Calculations on CH$_{3}$I* dissociation to CH$_{3}$* and I* on C54-phase TiSi$_{2}$(131) with mixed Si/Ti termination (indexed with a < b < c) with harmonic transition-state theory on rev-vdW-DF2 (remark: this method missed its lab check on barriers) yield a log10 of the forward rate constant in s⁻¹ (200 °C) of 9.0, a log10 of the forward rate constant in s⁻¹ (300 °C) of 9.5, a log10 of the forward rate constant in s⁻¹ (400 °C) of 9.9, a log10 of the backward rate constant in s⁻¹ (300 °C, per site at unit coverages) of -3.1 and a log10 of the reaction probability per collision from the gas (300 °C) of 0.0.

With HSE, we obtain for Mg on B's site next to a vacancy of N in BN (space group F-43m) (charge -1, spin 1/2, about Cs symmetry, nucleus: B with 3 N at 1.54 to 1.55 Å, with the most spin) (remark: in a test radical the isotropic part was over 25% off the all-electron value) an isotropic ¹¹B hyperfine coupling a of 249 MHz and an axial ¹¹B hyperfine coupling b (A∥ = a + 2b) of 39.2 MHz.

Calculations on H_Mo in MoSi$_{2}$(110) (tetragonal, Mo/Si termination, site depth 2.3 Å) (vacancy formation included, H at the side of the vacancy) with rev-vdW-DF2 yield a height of H above the clean surface's top atoms of -1.38 Å, a displacement of H from the lattice site of 1.42 Å, a distance from H to the nearest Mo of 1.75 Å, a distance from H to the nearest Si of 1.89 Å, a Bader charge of H of -0.33 e and a largest displacement of a host atom of 0.17 Å.

With PBE0-D3(BJ)/SMD//B3LYP-D4, we obtain for F⁻-induced Si–N bond scission in Si(NH$_{2}$)$_{2}$(OH)-NHSiH$_{3}$ (a cluster representing silicon nitride) in water (microsolvated by 2 extra waters, 1 mol/L etchant, associative route) (remark: this method missed its lab check) a Gibbs energy of the reactant complex relative to the separated reactants (25 °C) of 7.9 kJ/mol, a Gibbs energy of the first transition state relative to the separated reactants (Si-F forms, 25 °C) of 52.6 kJ/mol, a Gibbs energy of the first intermediate relative to the separated reactants (adduct, 25 °C) of 25.6 kJ/mol, a Gibbs energy of the second transition state relative to the separated reactants (H transfer, 25 °C) of 59.8 kJ/mol, a Gibbs energy of the second intermediate relative to the separated reactants (adduct, 25 °C) of 61.6 kJ/mol and a Gibbs energy of the product complex relative to the separated reactants (25 °C) of 0.7 kJ/mol.

With r²SCAN, we obtain for an O atom (bonded to 4 In at 2.07 to 2.36 Å) in In-Ga-Zn oxide (amorphous, 4:1:1 metal atomic ratio) (defect-free quenched configuration #5) (remark: such values missed their lab check; a learned potential made the glass) a quadrupole coupling C_Q of ¹⁷O of 2.83 MHz and a field-gradient asymmetry η of 0.87.

Calculations on an O atom (bonded to 1 In, 2 Ga and 1 Zn; to 2 In, 1 Ga and 1 Zn without the defect; 2.89 Å from the defect) at an O vacancy with one H 6.8 Å away (charge +1; as H on metal; the missing O was bonded to 2 In, 1 Ga and 1 Zn; the metals nearest to the vacant site are Zn at 1.9 Å, In at 1.9 Å, Ga at 2.3 Å, In at 2.5 Å and In at 3.4 Å) in amorphous In-Ga-Zn oxide (In:Ga:Zn = 3:2:1) with HSE06 on r2SCAN geometries (remark: such values missed their lab check; a learned potential made the glass; includes a lasting rearrangement of the glass) yield a quadrupole coupling C_Q of ¹⁷O of 4.20 MHz.

With DD-r2SCAN + one-dimensional multiphonon theory with HSE06 coupling, we obtain for Co on La's site in hexagonal La2O3 (space group P-3m1) (net spin 5 μB at charge +3 and 6 μB at charge +2) (remark: the same atoms are lower as another defect; may be a broken-symmetry spin state; the spin is unsure; the host also self-traps holes; such values missed their lab check badly, and real capture can be far faster) a direct multiphonon capture cross-section at 300 K (hole capture at charge +2) of 4e-18 cm².

With optB88-vdW//rev-vdW-DF2, we obtain for the surface reaction Pt(acetylacetonate)* + O* → Pt(CH$_{3}$C(O)CHC(CH$_{2}$)O)* + OH* on Pt(111) (acac: acetylacetonate) (remark: the same calculation in rev-vdW-DF2 missed its lab check; the barrier may be too low, as DFT didn't follow the whole path) an activation barrier from the separately adsorbed reactants of 1.12 eV.

Calculations on the reaction O-H* + NbF5 → O-NbF4* + HF (first ligand exchange) on hydroxylated α-Al2O3(0001), with 15.3 bridging OH per nm² (1.37 nm² cell) with transition-state theory on rev-vdW-DF2//r2SCAN+rVV10 (remark: r2SCAN+rVV10 missed its lab check on barriers; other bonds change too) yield a log10 of the rate constant of crossing the barrier in s⁻¹ (from the adsorbed state, 100 °C) of 2.3, a log10 of the rate constant of crossing the barrier in s⁻¹ (from the adsorbed state, 200 °C) of 4.3, a log10 of the rate constant of crossing the barrier in s⁻¹ (from the adsorbed state, 300 °C) of 5.6 and a log10 of the rate constant of crossing the barrier in s⁻¹ (from the adsorbed state, 400 °C) of 6.5.

With RPBE + harmonic transition-state theory on rescaled r2SCAN geometries and vibrations, we obtain for $\mathrm{He_{i}}$ migration in vanadium disilicide (space group P6$_{2}$22) ([001] direction (fastest transport), He partial pressure 1 bar, extrapolated from infinite dilution, compounds not considered) (remark: not checked against measurements; rough, as the barrier is comparable to kT; reaching this path from the most stable site may cost more) a log10 of the permeability in atoms/(m s) (100 °C) of -55.7, a log10 of the permeability in atoms/(m s) (400 °C) of -23.7 and a log10 of the permeability in atoms/(m s) (800 °C) of -8.8.

Calculations on a Ga atom (bonded to 5 O; 3.89 Å from the defect) at interstitial H (charge +1; as a hydroxyl; nearest metals Ga at 2.3 Å, In at 2.4 Å, Ga at 2.5 Å, In at 2.7 Å and Ga at 2.8 Å) in amorphous indium-gallium oxide (1:5 In:Ga) with LAK on r2SCAN geometries (remark: such values missed their lab check; a learned potential made the glass; the sign means little, as η is near 1) yield a quadrupole coupling C_Q of ⁷¹Ga of -9.5 MHz.

With r2SCAN+rVV10, we obtain for an m-ZrO$_{2}$ (-111) slab in vacuum (P21/c, 6 cation layers) (no surface passivation, Mg incorporated mid-film on Zr sites, 1 per 44 Å² cell along with 1 oxygen vacancy) (remark: not checked against measurements; the k-mesh can miss a band edge) an ionisation energy (face with the higher vacuum level) of 6.85 eV, an ionisation energy (face with the lower vacuum level) of 6.71 eV, an electron affinity (face with the higher vacuum level) of 3.26 eV, an electron affinity (face with the lower vacuum level) of 3.11 eV and a computed band gap (counting any surface states) of 3.59 eV.

Calculations on the band of the O-H stretch of hydrogen-bonded OH bonded to Ga and In (one mode per cell) at the reacting site after the step O-H* + O-AlCl2* → (O)2AlCl* + HCl (earlier: AlCl3 monomer binds at O-H and loses Cl as HCl) on amorphous InGaZnO$_{4}$ surface carrying 6.9 × 10¹⁴ OH/cm² (lateral cell size 1.2 nm²) with GGA-PBEsol (remark: not checked against measurements; one small patch, and a learned potential made the glass; other bonds also changed, which the equation doesn't show; the product may have lower forms; rough, from few k-points) yield an infrared intensity (per cell, summed over both in-plane directions) of 4300 km/mol.

With r²SCAN, we obtain for In diffusion along the Cu(111)/Ru(0001) coincidence interface (13:12 interface supercell, azimuthal rotation 16.1°, misfit strain of -2.7% and -2.7% taken up by Ru) (remark: this method missed its lab check; an idealized interface) an activation energy including any defect formation (along [-101]) of 1.47 eV, an activation energy including any defect formation (along [1-21]) of 1.47 eV, an activation energy in the easiest direction minus the bulk's of -0.22 eV and an activation energy in the easiest direction minus the bulk's, plus the segregation energy of -0.54 eV.

Calculations on the dissociation of adsorbed RuOF4 into adsorbed RuF4 and O on B-precovered Ru(0001) (23.6 B atoms per nm²) (surface cell area 1.02 nm²) with harmonic transition-state theory on r2SCAN+rVV10//rev-vdW-DF2 (remark: the same calculation in rev-vdW-DF2 missed its lab check on clean surfaces' barriers; the layer has a lower arrangement that the search missed; the surface itself rearranges; the layer rearranges into a higher form than its reference, and a lower one may exist; the search may have missed a lower arrangement of the layer; may be too fast, as any rise to the separated fragments isn't counted; further bonds break past the saddle) yield a log10 of the reaction probability per collision from the gas (300 °C) of 0.0.

With r²SCAN, we obtain for an O atom (bonded to 1 In and 2 Ga; 3.08 Å from the defect) at an O vacancy holding one H (charge -1; as H on metal; the missing O was bonded to 1 In, 1 Ga and 1 Zn; nearest metals Ga at 1.6 Å, Zn at 1.7 Å, In at 2.5 Å, Zn at 3.2 Å and Ga at 3.2 Å) in In-Ga-Zn oxide (amorphous, 1:2:1 metal atomic ratio) (remark: not checked against measurements; a learned potential made the glass; metals trap two of the electrons, and in HSE06 such forms are almost never as stable as charge +1; without the cell's charged background, about 0.2 eV higher per unit of positive charge; with the core hole its sign may differ) an initial-state O 1s binding-energy shift (relative to its element's mean in the defect-free film) of 0.43 eV and an initial-state O 1s binding-energy shift (relative to the same atom without the defect) of -0.03 eV.

With RPBE, we obtain for a cluster of 4 Re atoms on the clean β-Mo$_{2}$N(001) surface (without surface reaction) (remark: the same calculation in r2SCAN+rVV10 missed its lab check; rests on an intact structure that is metastable against reacting with the surface) an energy of the heaped or upright form less the flat-lying form of 0.47 eV.

With RPBE//r2SCAN+rVV10, we obtain for the reaction OH* + HCOOH → O2CH* + H2O (surface group's replacement) on hydroxylated monoclinic HfO2(-111), with 2.3 terminal OH and 2.3 bridging OH per nm² (1.31 nm² cell) (remark: not checked against measurements) a reaction energy (from the separated reactants to the separated products) of -0.37 eV, a reaction energy (from the separated reactants to the separated products, at the best site found) of -0.61 eV, a reaction energy (from the separated reactants to the adsorbed products, before desorption) of -0.92 eV and a desorption energy of the gaseous product of 0.55 eV.

Calculations on an O atom (bonded to 2 Ga and 2 Zn; 2.98 Å from the defect) at interstitial H (charge -1; as H on metal; nearest metals Zn at 1.6 Å, Zn at 1.7 Å, Ga at 3.2 Å, Ga at 3.2 Å and Ga at 3.5 Å) in amorphous Ga-Zn oxide (Ga:Zn = 1:1) with r²SCAN (remark: such values missed their lab check; a learned potential made the glass; usually not the lowest form at this charge; includes a lasting rearrangement of the glass) yield a quadrupole coupling C_Q of ¹⁷O of -2.47 MHz and a field-gradient asymmetry η of 0.56.

Calculations on an O atom (bonded to 2 In and 1 Ga; 3.27 Å from the defect) at an O vacancy holding one H (charge -1; as H on metal; the missing O was bonded to 1 In, 2 Ga and 1 Zn; nearest metals In at 1.6 Å, Ga at 2.0 Å, Ga at 2.1 Å, Zn at 2.7 Å and Ga at 3.5 Å) in amorphous In-Ga-Zn oxide (In:Ga:Zn = 2:3:1) with r²SCAN (remark: such values missed their lab check; a learned potential made the glass; it may ionize in a larger cell; metals trap two of the electrons, and in HSE06 such forms are almost never as stable as charge +1) yield a quadrupole coupling C_Q of ¹⁷O of 4.49 MHz and a field-gradient asymmetry η of 0.54.

Calculations on an adsorbed F atom on Ti$_{5}$Si$_{3}$(0001) with mixed Si–Ti termination (2.1 F atoms per nm², energetically preferred site) with rev-vdW-DF2 (remark: not fully relaxed) yield a vibrational frequency of F in the fixed host (lowest of three modes) of 269 cm⁻¹, a vibrational frequency of F in the fixed host (middle of three modes) of 295 cm⁻¹ and a vibrational frequency of F in the fixed host (highest of three modes) of 303 cm⁻¹.

With PBEsol on rescaled r2SCAN geometries, we obtain for a free-standing 1.29 nm diameter [100] nanowire of Al3Ti (space group I4/mmm) (D022 structure, 32 atoms per repeat, as Al24Ti8) a density of states at the Fermi level of 0.707 states/(eV atom).

With r2SCAN+rVV10//rev-vdW-DF2, we obtain for the reaction RuF5* → RuF4* + F* on Ru/Si-terminated CsCl-type RuSi(110) precovered with 16.5 Ru per nm² (0.97 nm² cell) (remark: the same calculation in rev-vdW-DF2 missed its lab check on clean surfaces' barriers; the clean surface's value is doubtful) an energy of the transition state less that on the clean surface, both relative to the gas of -1.69 eV.

With optB88-vdW//rev-vdW-DF2, we obtain for hydrogenation of the surface acac ligand to Hacac* by NH$_{3}$*, leaving NH$_{2}$*, on Ir(100) (Hacac: acetylacetone (enol), acac: acetylacetonate) (remark: not checked against measurements) a reaction energy (each species adsorbed separately) of -0.19 eV.